DFT results

ωB97M-V/SMD//B3LYP-D4 with no outer waters predicts that the aqueous [In(C4H5NO4)(H2O)3]⁺ ion (octahedral, singlet, ligand bound by 1 amine N and 2 carboxyl O; ligand, in any protonation state: L-aspartate) has a WBI_min(In–O_carboxyl) of 0.36, a highest In–O(carboxyl) Wiberg bond order of 0.39, a ligand amine N–In Wiberg bond order of 0.36, a smallest WBI between In and a coordinated water molecule of 0.30 and a largest In–water Wiberg bond order of 0.31.